| crystal | symmetry | system | theory | remark | ionisation energy [eV] |
|---|---|---|---|---|---|
| trigonal CrKO6Os(11-20) | P312 | 5.1 Å slab | r2SCAN meta-GGA | not the ground state | 6.00 |
| monoclinic Mo2S4Te2W | Cm | two-dimensional structure, number of layers: 2 | rVV10 | - | 5.07 |
| HoAsO4 | I41/amd | (110) surface, 5.0 Å film | DFT (PBEsol) | - | 6.76 |
| rhombohedral AgBrO2Sr2(11-20) | R-3m | 8.0 Å slab | r2SCAN+D3(BJ) | - | 4.02 |
| SnFBr | P21/m | sheet, 2 layers | r2SCAN+rVV10 | doubtful: the cells may differ in a second way, such as a distortion that only some of them made, so their differences needn't come from the stated change | 5.81 |
| S2Sb | - | Se_S (next to 1 Sb) in a sheet, 1 out of 20 | r2SCAN meta-GGA | - | 5.02 |
| monoclinic Al2As3Ga3Sb2(010) | Cm | 8.3 Å slab | DFT (PBEsol) | - | 4.91 |
| monoclinic FInO3Se(010) | P21/m | 10.2 Å slab | r2SCAN meta-GGA | - | 7.31 |
| trigonal Ag2InO4Sc(10-10) | P-3m1 | 5.6 Å slab | DFT (PBEsol) | - | 5.49 |
| At2Br | C2 | sheet, 3 layers | TASK | - | 6.22 |
| monoclinic BrHNa2O(010) | P21/m | 5.6 Å slab | HISS+SOC | - | 6.73 |
| In5PAsSb3 | Imm2 | (010) surface, 4.5 Å film | DFT (PBEsol) | - | 4.78 |